Task: estimate the r2SCAN with HSE06 band edges result for substitutional B on the As site (BAs) in luzonite Ga$_{0.75}$Al$_{0.25}$As [P$\bar{4}$3m] (ordered alloy).
Answer: charge-state transition level (-/2-) referenced to the VBM 0.35 eV and charge-state transition level (-/2-) under the CBM 1.32 eV

Task: estimate the dielectric-dependent range-separated hybrid r2SCAN result for the Ga_B–H_ad complex in free-standing monolayer h-BN (remark: such values missed their lab check).
Answer: charge-state transition level (+/0) referenced to the VBM 2.20 eV, ε(+1/0) − E$_{vac}$ -5.64 eV, charge-state transition level (0/-) referenced to the VBM 3.86 eV and ε(0/-1) − E$_{vac}$ -3.98 eV

Q: What does DD-RSH-CAM + a hydrogenic model with r2SCAN's band mass give for Te on As's site in Al2SbAs [P-4m2] (an ordered alloy) (remark: spin-orbit coupling matters here, and is left out; this method missed its lab check)?
A: The charge-state transition level (+/0) referenced to the VBM is 1.40 eV and the charge-state transition level (+/0) under the CBM is 0.02 eV.

Task: estimate the r2SCAN meta-GGA result for substitutional Fe on the Ge site (FeGe) in argutite (GeO$_2$) (overall spin moment 2 μB when the defect charge is 0, 3 μB when it is -1, metastable arrangement when it is -1) (remark: a lower electronic state was found; this method missed its lab check).
Answer: charge-state transition level (0/-) referenced to the VBM 1.66 eV and charge-state transition level (0/-) under the CBM 0.84 eV

Q: What does r2SCAN meta-GGA give for a S-on-Zn antisite (SZn) in zinc-blende ZnS [F$\bar{4}$3m] (total magnetic moment 1 μB for q = +1 and 0 μB for q = 0) (remark: this method missed its lab check)?
A: The charge-state transition level (+/0) referenced to the VBM is 0.29 eV and the charge-state transition level (+/0) under the CBM is 2.42 eV.

Q: What does r2SCAN meta-GGA give for a pair made of substitutional B on the C site and substitutional Be on the Si site (BC–BeSi) in 4H-SiC (ground-state structure at each charge state q) (remark: the pair may not be bound; one charge would lose its carrier to a band; not checked against measurements)?
A: The charge-state transition level (2-/3-) referenced to the VBM is 2.69 eV, the rate of change with pressure of E$_T$ − E$_V$ for the (-2/-3) level is 4 meV/GPa and the pressure coefficient of the (-2/-3) transition level relative to the conduction band, as depth below the CBM is -2 meV/GPa.

Q: What does HSE06 hybrid DFT give for S on O's site in wurtzite ZnO [P63mc] (net spin 0 μB at charge +2 and 1 μB at charge +1) (remark: one charge is never the lowest (negative U))?
A: The charge-state transition level (2+/+) referenced to the VBM is 0.20 eV and the charge-state transition level (2+/+) under the CBM is 2.35 eV.

Task: estimate the PBEsol on r2SCAN geometries result for an isolated La atom dissolved in low-density a-SiO$_2$ (most stable site in each amorphous cell, cell-averaged) (remark: not checked against measurements; the glass is a bond-switching model).
Answer: charge-state transition level (2+/+) referenced to the VBM 1.37 eV and charge-state transition level (+/0) referenced to the VBM 4.66 eV

Q: What does DD-r2SCAN give for substitutional As on the O site (AsO) in corundum (Al$_2$O$_3$) (total magnetic moment 1 μB for q = +2 and 0 μB for q = +1) (remark: one charge is never the lowest (negative U))?
A: The charge-state transition level (2+/+) referenced to the VBM is 4.07 eV and the charge-state transition level (2+/+) under the CBM is 6.08 eV.

Task: estimate the DD-RSH-CAM + a hydrogenic model with r2SCAN's band mass result for the K interstitial (K$_{\mathrm{i}}$) in rock-salt PbSe (remark: a lower state may be missing; the guest may have taken a host atom's site; spin-orbit coupling matters here, and is left out; this method missed its lab check).
Answer: charge-state transition level (+/0) referenced to the VBM 0.54 eV and charge-state transition level (+/0) under the CBM 0.00 eV

Q: What does r2SCAN meta-GGA give for a pair made of substitutional Si on the Hf site and substitutional Ta on the Hf site (SiHf–TaHf) in orthorhombic HfO$_2$ [Pca2$_1$] (ground-state structure at each charge state q) (remark: its two charges lie on unlike sites or axes; not checked against measurements)?
A: The charge-state transition level (-/2-) referenced to the VBM is 4.42 eV, the rate of change with pressure of E$_T$ − E$_V$ for the (-1/-2) level is 20 meV/GPa and the pressure coefficient of the (-1/-2) transition level relative to the conduction band, as depth below the CBM is -8 meV/GPa.

Task: estimate the HSE06 hybrid DFT result for a pair made of substitutional Mg on the Si site and substitutional P on the Si site (MgSi–PSi) in β-Si$_3$N$_4$ (ground-state structure at each charge state q) (remark: not checked against measurements).
Answer: charge-state transition level (+/0) referenced to the VBM 0.09 eV, rate of change with pressure of E$_T$ − E$_V$ for the (+1/0) level -2 meV/GPa and pressure coefficient of the (+1/0) transition level relative to the conduction band, as depth below the CBM 16 meV/GPa

Task: estimate the r2SCAN meta-GGA result for Cd on Ga's site next to interstitial Ga in wurtzite GaN [P63mc] (in its lowest form at each charge) (remark: not checked against measurements).
Answer: charge-state transition level (2+/0) referenced to the VBM 2.17 eV, rate of change with pressure of E$_T$ − E$_V$ for the (+2/0) level 12 meV/GPa and pressure coefficient of the (+2/0) transition level relative to the conduction band, as depth below the CBM 23 meV/GPa

Task: estimate the HSE06 hybrid DFT result for substitutional Pd on the Al site (PdAl) in w-AlN (total magnetic moment 2 μB for q = -1 and 1 μB for q = -2).
Answer: charge-state transition level (-/2-) referenced to the VBM 3.50 eV and charge-state transition level (-/2-) under the CBM 2.09 eV

Q: What does HSE06 hybrid DFT give for substitutional Au on the Mg site (AuMg) in orthorhombic ordered Mg$_{0.5}$Zn$_{0.5}$O [Pmc2$_1$] (ordered alloy) (remark: spin-orbit coupling matters here, and is left out; less sure for a partly filled d or f shell; the host's gap may be too narrow)?
A: The charge-state transition level (+/0) referenced to the VBM is 1.15 eV, the charge-state transition level (+/0) under the CBM is 2.72 eV, the charge-state transition level (0/-) referenced to the VBM is 2.07 eV and the charge-state transition level (0/-) under the CBM is 1.80 eV.

Q: What does DD-RSH-CAM give for substitutional Re on the As site (ReAs) in monoclinic As$_2$Se$_3$ (occupying 4e with 3 Se neighbours at an average 2.43 Å) (remark: a lower state may be missing; spin-orbit coupling matters here, and is left out; less sure for a partly filled d or f shell; a charge may not be stable)?
A: The charge-state transition level (2+/+) referenced to the VBM is 0.16 eV and the charge-state transition level (2+/+) under the CBM is 1.99 eV.

Task: estimate the r2SCAN+rVV10 with HSE06 band edges result for interstitial N in 2H-MoTe2 [P63/mmc] (remark: a lower state may be missing).
Answer: charge-state transition level (+/0) referenced to the VBM 0.49 eV and charge-state transition level (+/0) under the CBM 0.70 eV

Task: estimate the HSE06 hybrid DFT result for substitutional Re on the Al site (ReAl) in rhombohedral perovskite LaAlO$_3$ (remark: spin-orbit coupling matters here, and is left out; less sure for a partly filled d or f shell; r2SCAN misplaces the host's 4f levels; the host's gap may be too narrow).
Answer: charge-state transition level (+/0) referenced to the VBM 4.27 eV, charge-state transition level (+/0) under the CBM 1.21 eV, charge-state transition level (0/-) referenced to the VBM 4.73 eV, charge-state transition level (0/-) under the CBM 0.75 eV, charge-state transition level (-/2-) referenced to the VBM 5.02 eV and charge-state transition level (-/2-) under the CBM 0.46 eV

Q: What does DD-RSH-CAM give for interstitial Mn in alpha-AlF3 [R-3c] (remark: a lower state may be missing; less sure for a partly filled d or f shell; a charge may not be stable; the carriers may be the host's own; the host's gap may be too wide; the guest may have taken a host atom's site; this method missed its lab check)?
A: The charge-state transition level (4+/3+) referenced to the VBM is 1.51 eV and the charge-state transition level (4+/3+) under the CBM is 14.02 eV.

Task: estimate the r2SCAN+rVV10 with HSE06 band edges result for substitutional Ti on the Mg site (TiMg) in cubic ordered Mg$_{0.75}$Cd$_{0.25}$Te [P$\bar{4}$3m] (ordered alloy) (remark: spin-orbit coupling matters here, and is left out; less sure for a partly filled d or f shell; the host's gap may be too narrow; this method missed its lab check).
Answer: charge-state transition level (2+/+) referenced to the VBM 0.57 eV, charge-state transition level (2+/+) under the CBM 2.18 eV, charge-state transition level (+/0) referenced to the VBM 1.31 eV and charge-state transition level (+/0) under the CBM 1.44 eV

Q: What does r2SCAN+rVV10 with spin–orbit coupling give for an adatom of Co on free-standing monolayer 1T-HfS2 (remark: a shallow level, mostly set by the cell's size; depends on the cell's size; such values missed their lab check)?
A: The charge-state transition level (+/0) referenced to the VBM is 1.22 eV, the charge-state transition level (+/0) under the CBM is 0.34 eV and the ε(+1/0) − E$_{vac}$ is -5.42 eV.

Task: estimate the HSE06 hybrid DFT result for the Co interstitial (Co$_{\mathrm{i}}$) in hafnon (HfSiO$_4$) (remark: a lower state may be missing; less sure for a partly filled d or f shell; the host's gap may be too narrow; this method missed its lab check).
Answer: charge-state transition level (3+/2+) referenced to the VBM 1.11 eV, charge-state transition level (3+/2+) under the CBM 6.14 eV, charge-state transition level (2+/+) referenced to the VBM 3.14 eV, charge-state transition level (2+/+) under the CBM 4.10 eV, charge-state transition level (+/0) referenced to the VBM 5.66 eV and charge-state transition level (+/0) under the CBM 1.58 eV

Task: estimate the HSE06 on r2SCAN geometries result for an extra Ni atom in PSG with P:Si = 1:8 (most stable site in each amorphous cell, cell-averaged) (remark: not checked against measurements; the glass is a bond-switching model).
Answer: charge-state transition level (2+/+) referenced to the VBM 2.28 eV, charge-state transition level (+/0) referenced to the VBM 4.65 eV and charge-state transition level (0/-) referenced to the VBM 4.75 eV

Q: What does HSE06 + a hydrogenic model with r2SCAN's band mass give for substitutional C on the Sb site (CSb) in tetragonal ordered Ga$_{0.5}$Al$_{0.5}$Sb [P$\bar{4}$m2] (ordered alloy) (remark: spin-orbit coupling matters here, and is left out; not checked against measurements)?
A: The charge-state transition level (0/-) referenced to the VBM is 0.02 eV and the charge-state transition level (0/-) under the CBM is 1.07 eV.

Task: estimate the r2SCAN meta-GGA result for W on Hf's site next to interstitial H in HfZrO4 [Pc] (net spin 1 μB at charge +2 and 2 μB at charge +1, in a metastable form at charge +2) (remark: the pair isn't bound at some charges; this method missed its lab check).
Answer: charge-state transition level (2+/+) referenced to the VBM 2.40 eV and charge-state transition level (2+/+) under the CBM 2.07 eV

Task: estimate the HSE06 hybrid DFT result for substitutional Ag on the Ga site (AgGa) in zinc-blende GaP (total magnetic moment 3 μB for q = +1 and 2 μB for q = 0) (remark: the spin is unsure).
Answer: charge-state transition level (+/0) referenced to the VBM 0.02 eV and charge-state transition level (+/0) under the CBM 2.24 eV

Q: What does r2SCAN with HSE06 band edges give for substitutional Ir on the Pb site (IrPb) in tetragonal PbTiO$_3$ (remark: spin-orbit coupling matters here, and is left out; less sure for a partly filled d or f shell; the host's gap is unsure)?
A: The charge-state transition level (3+/2+) referenced to the VBM is 0.36 eV, the charge-state transition level (3+/2+) under the CBM is 2.69 eV, the charge-state transition level (2+/+) referenced to the VBM is 0.67 eV, the charge-state transition level (2+/+) under the CBM is 2.38 eV, the charge-state transition level (+/0) referenced to the VBM is 1.00 eV and the charge-state transition level (+/0) under the CBM is 2.06 eV.

Task: estimate the dielectric-dependent range-separated hybrid r2SCAN result for an adatom of Al on free-standing monolayer SnS (puckered) (remark: the defect holds the carrier little better than the perfect sheet does; the same atoms are lower as another defect; an unsure charge correction; such values missed their lab check).
Answer: charge-state transition level (-/2-) referenced to the VBM 2.93 eV, charge-state transition level (-/2-) under the CBM 0.16 eV and ε(-1/-2) − E$_{vac}$ -2.75 eV

Task: estimate the r2SCAN with HSE06 band edges + a hydrogenic model with r2SCAN's band mass result for the H interstitial (H$_{\mathrm{i}}$) in inverse spinel Zn$_2$SnO$_4$ [P4$_1$22] (remark: a lower state may be missing; the host's gap may be too narrow).
Answer: charge-state transition level (+/0) referenced to the VBM 3.24 eV and charge-state transition level (+/0) under the CBM 0.03 eV

Task: estimate the HSE06 hybrid DFT result for B on C's site next to Sn on C's site in C [Fd-3m] (in its lowest form at each charge) (remark: the pair may not be bound).
Answer: charge-state transition level (0/-) referenced to the VBM 2.47 eV, rate of change with pressure of E$_T$ − E$_V$ for the (0/-1) level 5 meV/GPa and pressure coefficient of the (0/-1) transition level relative to the conduction band, as depth below the CBM 1 meV/GPa

Task: estimate the r2SCAN+rVV10 with spin–orbit coupling result for iron adatom on a free-standing trigonal-prismatic (2H) MoSe$_2$ monolayer (remark: such values missed their lab check).
Answer: charge-state transition level (+/0) referenced to the VBM 0.64 eV, charge-state transition level (+/0) under the CBM 0.82 eV and ε(+1/0) − E$_{vac}$ -4.84 eV

Q: What does HSE06 hybrid DFT give for substitutional Hg on the In site (HgIn) in bixbyite In$_2$O$_3$ [Ia$\bar{3}$] (In site in a shell of 6 O, mean radius 2.19 Å, charge states 0 and -1 with net moments of 1 μB and 0 μB respectively)?
A: The charge-state transition level (0/-) referenced to the VBM is 1.54 eV and the charge-state transition level (0/-) under the CBM is 1.06 eV.